DFT-HSE06 predicts that K<sub>2</sub>TlNiF<sub>6</sub> (R-3, #148) has a computed band-gap energy of 1.91 eV.

r2SCAN+rVV10 predicts that K8P2S (Immm) has an E(VB) − E(VB−1) of 0.00 eV.

r2SCAN+rVV10 predicts that ZrHI<sub>3</sub> (Ima2, #46) has an electron mass parallel to the c-axis of 0.96 m_e, a m<sub>e</sub>* along a of 3.7 m_e and a conduction-band effective mass along b of 5.7 m_e.

DFT-HSE06 predicts that CuMg<sub>14</sub>NiO<sub>16</sub> (Pmmm, #47) has a largest magnitude of the magnetisation integrated over one Ni-centred atomic sphere of 1.67 μB and a largest magnitude of the magnetisation integrated over one Cu-centred atomic sphere of 0.75 μB.

r2SCAN+rVV10 predicts that CsTiSbO<sub>4</sub> (P2<sub>1</sub>/m, #11) has a zz component of the Cs electric-field-gradient tensor in its principal axis system of -8.50 ×10²¹ V/m², a Cs quadrupolar asymmetry parameter η<sub>Q</sub> of 0.82, an abs(C<sub>Q</sub>) for Cs of 0.705 MHz, a position of the highest-frequency peak in the cesium NQR spectrum of 0.140 MHz, a zz component of the Ti electric-field-gradient tensor in its principal axis system of 1.31 ×10²¹ V/m² and a Ti quadrupolar asymmetry parameter η<sub>Q</sub> of 0.38.

DFT-r2SCAN gives Gd<sub>3</sub>Mg<sub>3</sub>TlIn<sub>2</sub> (P-62m, #189) an electronic density of states N(E<sub>F</sub>) with SO coupling of 0.13 per eV per atom.

r2SCAN shifted to the HSE06 gap predicts that BaGeSi3O9 (P-6c2) has a n(E ⊥ c) at 589 nm of 1.66 and a refractive index along the c axis at 589 nm of 1.65.

DFT-r2SCAN predicts that V<sub>3</sub>Fe<sub>4</sub>Ga (R-3m, #166) has a wavelength of the dip in reflectivity of 560 nm and a reflectivity at the dip wavelength of 48 %.

DFT-r2SCAN predicts that BaPdF<sub>4</sub> (I4/mcm, #140) has a modulus of rigidity (G) of 13.8 GPa, a tensile modulus of 38.6 GPa, a Poisson ratio of 0.40, a volumetric mass density of 5.11 g/cm^3, a K of 61.6 GPa and a universal elastic anisotropy (A<sub>U</sub>) of 1.3. Measurements on BaPdF4 (I4/mcm) find a density of 5.17 g/cm³ (KBrF4 type, pycnometry).

DFT-r2SCAN predicts that TaNb<sub>4</sub>Zn (P4/mmm, #123) has a real part of the dielectric constant at a wavelength of 633 nm of -5.9 and an Im(ε) at 633 nm of 23.

DFT-r2SCAN predicts that LaPO4 (I41/a) has an E(VB) − E(VB−1) of 0.09 eV.

DFT-r2SCAN gives Hf<sub>2</sub>CoIn (C2/m, #12) an enthalpy of formation of -0.29 eV/atom.

r2SCAN+rVV10 predicts that C<sub>4</sub>H<sub>16</sub>In<sub>2</sub>N<sub>2</sub>S<sub>7</sub>Sb<sub>2</sub> (C2/c, #15) has an electron effective mass of 1.70 m_e.

DFT-r2SCAN gives ordered In<sub>0.75</sub>Al<sub>0.25</sub>N (Cm, #8) a ⟨V<sub>Bader</sub>⟩(In) of 15.0 Å³, a ⟨V<sub>Bader</sub>⟩(Al) of 4.3 Å³ and a ⟨V<sub>Bader</sub>⟩(N) of 16.1 Å³.

DFT-r2SCAN predicts that Y<sub>4</sub>MgRh (F-43m, #216) has an enthalpy of formation of -0.40 eV/atom.

r2SCAN shifted to the HSE06 gap predicts that Cu<sub>9</sub>V<sub>4</sub>O<sub>18</sub>Cl<sub>2</sub> (P-1, #2) has a computed offset of the absorption onset above the band gap of 0.03 eV, a photon energy hν at the 10 per micron onset of direct absorption of 3.48 eV, a direct absorption coefficient at 589 nm of 0.00 per μm and a limiting efficiency of a 0.5-micrometre-thick solar cell based on the direct absorption spectrum of 7.4 %.

r2SCAN+rVV10 gives K4TlLa3S8 (R-3m) a computed band gap in the presence of spin-orbit coupling of 0.71 eV.

DFT-r2SCAN predicts that CaZn<sub>4</sub>Ge<sub>3</sub> (P4/mmm, #123) has a density of electronic states at ε<sub>F</sub> of 0.17 per eV per atom.

DFT-r2SCAN gives LuNiSn (Pnma, #62) a density of electronic states at ε<sub>F</sub> of 0.45 per eV per atom.

DFT-r2SCAN gives CaCo<sub>2</sub>Si<sub>3</sub> (Cmcm, #63) a plasma energy of 3.26 eV, a Fermi-surface rms average of v<sub>F</sub> of 4.34 ×10⁵ m/s, a λ × ρ<sub>0</sub> of 20.6 ×10⁻¹⁶ Ω m², a ħω_p,min of 3.10 eV, a maximum plasma energy ħω_p of 3.47 eV and a ρ<sub>0λ</sub> along the best axis of 18.1 ×10⁻¹⁶ Ω m².

DFT-r2SCAN predicts that TiCrAs (P-62m, #189) has an average on-site plus induced spin moment μ<sub>s</sub> per Cr of 2.1 μB.

r2SCAN+U gives Sr<sub>2</sub>MnTiO<sub>5</sub> (Ima2, #46) a ⟨q<sub>Bader</sub>⟩(Sr) of 1.59 e, a ⟨q<sub>Bader</sub>⟩(Mn) of 1.40 e, a ⟨q<sub>Bader</sub>⟩(Ti) of 2.35 e and a ⟨q<sub>Bader</sub>⟩(O) of -1.39 e.

DFT-r2SCAN predicts that Nb3V8Sb (P3m1) has a ⟨q<sub>Bader</sub>⟩(Nb) of 0.40 e, a ⟨q<sub>Bader</sub>⟩(V) of -0.03 e and a ⟨q<sub>Bader</sub>⟩(Sb) of -0.92 e.

r2SCAN+U predicts that BaV2SbO8 (P-3) has an enthalpy of formation of -2.37 eV/atom.